r2SCAN meta-GGA predicts that a (100) film of MnP (about 8 Å thick, with As for the outermost P) has a DOS within ~0.2 eV of EF of 0.437 states/eV per atom, a spin polarization near EF of -10.87 % and a highest spin magnetic moment among all atomic sites of 2.832 μB.
RPBE gives the (0001) surface of MoGaSi [P3212] (11.0 Å film) a DOS within ~0.2 eV of EF of 0.670 states/eV per atom.
AM05 gives ordered Hf0.5Zr0.5 (11-20) [P-6m2, no. 187] (4.8 Å thick film) a DOS within ~0.2 eV of EF of 1.349 states/eV per atom.
revPBE gives LaB5P (110) [P4mm, no. 99] (8.9 Å thick film) a DOS within ~0.2 eV of EF of 0.294 states/eV per atom.
WC predicts that L12 ScIn3 (111) (7.7 Å thick film) (remark: doubtful) has a DOS within ~0.2 eV of EF of 0.659 states/eV per atom.
GGA-PBEsol predicts that SnGe2 [P3m1, no. 156] has a DOS within ~0.2 eV of EF of 0.068 states/eV per atom.
PBE+D3(BJ) gives TiSeTe [P3m1] a DOS within ~0.2 eV of EF of 0.417 states/eV per atom and an avg. Fermi velocity vF of 3.896 10⁵ m/s.
SCAN predicts that WGeSi [I4mm] has a DOS within ~0.2 eV of EF of 0.089 states/eV per atom.
r2SCAN meta-GGA gives HfZr2N3 (110) [I4/mmm, no. 139] (9.2 Å thick film) a DOS within ~0.2 eV of EF of 0.380 states/eV per atom.
GGA-PBEsol predicts that the (001) surface of HoBi [Fm-3m] (6.3 Å film) (remark: doubtful) has a DOS within ~0.2 eV of EF of 2.962 states/eV per atom and a spin polarization near EF of -84.99 %.
WC predicts that MnP-type nickel germanide (100) (5.3 Å thick film) has a DOS within ~0.2 eV of EF of 0.630 states/eV per atom.
r2SCAN meta-GGA gives LaAu2Si2 [I4/mmm, no. 139] a DOS within ~0.2 eV of EF of 0.266 states/eV per atom.
DFT-LDA gives ZrTiN2 [P4/mmm] a DOS within ~0.2 eV of EF of 0.401 states/eV per atom and an avg. Fermi velocity vF of 7.555 10⁵ m/s.
GGA-PBE gives the (10-10) surface of Fe2Si [P-3m1] (10.2 Å film) a DOS within ~0.2 eV of EF of 0.696 states/eV per atom, a spin polarization near EF of -1.40 % and a highest spin magnetic moment among all atomic sites of 2.531 μB.
GGA-PBE predicts that ZrSi2-type hafnium disilicide (110) (14.3 Å thick film) has a DOS within ~0.2 eV of EF of 0.352 states/eV per atom.
PBE+D3(BJ) predicts that an ultrathin sheet of VPtSe2Te2 [Cm, no. 8] (layer count 2) has a DOS within ~0.2 eV of EF of 0.519 states/eV per atom, a spin polarization near EF of 50.40 % and a highest spin magnetic moment among all atomic sites of 0.919 μB.
GGA-PBE gives TaW (100) [Cmmm, no. 65] (6.4 Å thick film) a DOS within ~0.2 eV of EF of 1.501 states/eV per atom.
DFT-LDA predicts that MgW [Cmmm, no. 65] has a DOS within ~0.2 eV of EF of 0.592 states/eV per atom.
GGA-PBE gives MoSi2-type TaNi2 (110) (4.5 Å thick film) a DOS within ~0.2 eV of EF of 0.693 states/eV per atom.
DFT-LDA predicts that D019 MoCo3 (0001) (8.2 Å thick film) has a DOS within ~0.2 eV of EF of 1.232 states/eV per atom, a spin polarization near EF of -32.50 % and a highest spin magnetic moment among all atomic sites of 0.619 μB.
GGA-PBE predicts that a thin (11-20)-oriented layer of PdAu (slab thickness ca. 7 Å, Miller indices {110} in the underlying cubic lattice, Pt substitution at the outermost Pd positions) (remark: doubtful) has a DOS within ~0.2 eV of EF of 0.956 states/eV per atom.
GGA-PBE predicts that a thin (100)-oriented layer of MoPt (~9 Å slab cut parallel to the {0001} planes of the hexagonal parent structure) has a DOS within ~0.2 eV of EF of 0.954 states/eV per atom.
vdW-DF-cx gives Ru2ZnGe (110) [P4/mmm, no. 123] (6.3 Å thick film) a DOS within ~0.2 eV of EF of 1.225 states/eV per atom.
BLYP+SOC predicts that tungsten (110) (11.2 Å thick film) has a DOS within ~0.2 eV of EF of 0.667 states/eV per atom.